{"compound": "Sc-Mg-Ir compound Sc3MgIr2", "space_group": "P4/mmm, tetragonal", "method": "DFT-r2SCAN", "calculated band gap with spin-orbit coupling [eV]": 0.00}
{"compound": "Ta-Mo-Cr compound Ta4Mo3Cr", "space_group": "P4/mmm, tetragonal", "method": "DFT-r2SCAN", "calculated band gap with spin-orbit coupling [eV]": 0.00}
{"compound": "strontium bismuth oxide (Sr2BiO4)", "space_group": "Pbam, orthorhombic", "method": "DFT-r2SCAN", "calculated band gap with spin-orbit coupling [eV]": 0.00}
{"compound": "copper platinum telluride (Cu2PtTe6)", "space_group": "P-31m, trigonal", "method": "DFT-HSE06", "calculated band gap with spin-orbit coupling [eV]": 0.00}
{"compound": "NiSnPoO", "space_group": "P4/nmm", "method": "DFT-HSE06", "calculated band gap with spin-orbit coupling [eV]": 0.00}
{"compound": "yttrium hafnium zirconium nitride (YHf2Zr3N6)", "space_group": "C2/m, monoclinic", "method": "DFT-r2SCAN", "calculated band gap with spin-orbit coupling [eV]": 0.00}
{"compound": "potassium chromium plutonium sulfide (K3CrPu3S8)", "space_group": "R-3m, rhombohedral", "method": "r²SCAN+rVV10", "calculated band gap with spin-orbit coupling [eV]": 0.00}
{"compound": "La6Bi3SbAs2", "space_group": "C2/m", "method": "DFT-HSE06", "calculated band gap with spin-orbit coupling [eV]": 0.00}
{"compound": "thallium silver mercury fluoride (TlAgHg2F8)", "space_group": "Pmmm, orthorhombic", "method": "DFT-r2SCAN", "calculated band gap with spin-orbit coupling [eV]": 0.00}
{"compound": "cobalt bismuth antimonide (CoBiSb)", "space_group": "Pmn21, orthorhombic", "method": "DFT-HSE06", "calculated band gap with spin-orbit coupling [eV]": 0.00}
{"compound": "Sc-Hf-Co-Ru compound ScHfCoRu", "space_group": "P4mm, tetragonal", "method": "DFT-r2SCAN", "calculated band gap with spin-orbit coupling [eV]": 0.00}
{"compound": "NiPt2Ag", "space_group": "R-3m", "method": "DFT-r2SCAN", "calculated band gap with spin-orbit coupling [eV]": 0.00}